First-principles data

| Crystal | Symmetry | Functional | Remark | Heat of formation [eV/atom] |
|---|---|---|---|---|
| tetragonal Al2Pd5La | #139 | DFT-PBEsol | - | -0.89 |
| rhombohedral Mg2Rh6Ca3Sr | #160 | PET-OMat-S (machine-learned potential) | - | -0.37 |
| tetragonal Li2RbOCl | #123 | MACE-MPA-0+D3(BJ) (machine-learned potential) | - | -1.64 |
| Heusler SnRu2Ti | #225 | DFT-r2SCAN | - | -0.65 |
| orthorhombic MgFr2Te2 | #72 | DFT-r2SCAN | - | -1.24 |
| Sc6Bi4SeS | C2/m | DFT (LDA) | - | -1.17 |
| trigonal IrCsTe2 | #164 | DFT-PBEsol | - | -0.51 |
| orthorhombic Ga2Zn2VZrHf2 | #21 | optB88-vdW | doubtful: it includes the strain energy of another functional's geometry | -0.24 |
| rhombohedral RuFrF6 | #148 | DFT-HSE06 | - | -2.27 |
| cubic SrCaGe | #216 | BLYP+D3 | - | -0.75 |
| rhombohedral Ag3K2CsSb2 | #166 | DFT-PBEsol | - | -0.34 |
| Al3P2As | Pmm2 | AM05 | doubtful: it includes the strain energy of another functional's geometry | -0.48 |
| trigonal ScGe2BiSe5 | #156 | DFT (LDA) | - | -0.67 |
| monoclinic BiInO4 | #13 | DFT-HSE06 | - | -1.09 |
| monoclinic Sc4SiSeS2 | #10 | DFT-PBEsol | - | -1.64 |
| antiperovskite PdCo3N | - | BEEF-vdW | - | 0.05 |
| monoclinic SnHgCu2STe2Se | #8 | r2SCAN+rVV10 | - | -0.24 |
| SrAgCu2 | R-3m | MACE-MPA-0 (machine-learned potential) | - | -0.08 |
| rhombohedral Al2GaB2P5 | #160 | DFT (LDA) | doubtful: it includes the strain energy of another functional's geometry | -0.26 |
| tetragonal In2SrS4 | #97 | DFT-HSE06 | doubtful: it includes the strain energy of another functional's geometry | -1.14 |
| rhombohedral InScSSe | #160 | SCAN+rVV10 | - | -1.43 |
| tetragonal Au2ScSi2 | #139 | DFT-r2SCAN | - | -0.41 |
| trigonal Cd2Pt3 | #164 | DFT-r2SCAN | - | -0.18 |
| orthorhombic Cu2AuZr | #25 | optB88-vdW | doubtful: it includes the strain energy of another functional's geometry | -0.22 |